DFT results

[r2SCAN+rVV10] chlorine-functionalized SiO₂(101) in the α-cristobalite phase with 4.9 Cl per nm², reaction BuSH → SBu* + H* (by S-H scission, opening one of the surface's Si-O bonds; BuSH = butanethiol), A = 1.63 nm² per cell: H–O separation at the saddle point for the bond that forms = 1.03 Å, S–Si separation at the saddle point for the bond that forms = 2.26 Å, S–H separation at the saddle point for the bond that breaks = 1.91 Å, O–Si separation at the saddle point for the bond that breaks = 2.04 Å, TS imaginary frequency (lower bound) = 52 cm^-1
[r²SCAN] reduced-density amorphous InGaZnO₄ (ρ = 5.53 g cm⁻³), Zn atom (bonded to 3 O; to 4 O without the defect; 1.92 Å from the defect) at an O vacancy (charge 0; the missing O was bonded to 2 Ga and 2 Zn; nearest metals Ga at 1.2 Å, Zn at 1.8 Å, Zn at 1.9 Å, Ga at 2.6 Å and Ga at 2.9 Å) (remark: not checked against measurements; a learned potential made the glass; with the core hole its sign may differ): Zn 1s binding energy shift in the initial-state approximation, relative to the Zn mean in the pristine film = 1.07 eV, initial-state contribution to the Zn 1s binding energy shift, referenced to the same atom with no defect present = 0.83 eV
[LDA on r2SCAN+rVV10 geometries] slab model of the antipolar orthorhombic Pbca HfO₂ (100) surface (free-standing, 6 cation layers), ε∥ = -3% (biaxial), both faces clean, (hkl) in the 10.0 × 5.2 × 5.0 Å setting (remark: not checked against measurements; it may have no barrier to the lower form; only metastable): surface energy γ (mean of both faces, relative to the equally strained crystal) = 2.39 J m⁻², total energy referenced to the zero-strain bulk monoclinic phase (space group P21/c) = 687.4 meV per cation, abs. face-to-face vacuum-level offset = 0.00 eV